{"compound": "tetragonal Al6CoRh3Ru2", "space_group": "#139", "system": "neutral ruthenium-on-rhodium antisite (Ru_Rh) (site 2 of 2), cell size N_atoms = 24", "method": "hybrid DFT (HSE06)", "near-Fermi-level density of states (DOS, window half-width ≈ 0.4 eV) [states/eV per atom]": 0.211}
{"compound": "YB4", "space_group": "P4/mbm", "system": "Al substituting for B (site 1 of 3), 1 in 32", "method": "mBEEF", "near-Fermi-level density of states (DOS, window half-width ≈ 0.4 eV) [states/eV per atom]": 0.121}
{"compound": "tetragonal Al3Ga4ZnCa2", "space_group": "#115", "system": "neutral gallium interstitial (Ga_i), cell size N_atoms = 30", "method": "BEEF-vdW", "near-Fermi-level density of states (DOS, window half-width ≈ 0.4 eV) [states/eV per atom]": 0.279}
{"compound": "monoclinic Mo3TiTe8", "space_group": "#8", "method": "hybrid DFT (HSE06)", "near-Fermi-level density of states (DOS, window half-width ≈ 0.4 eV) [states/eV per atom]": 0.313}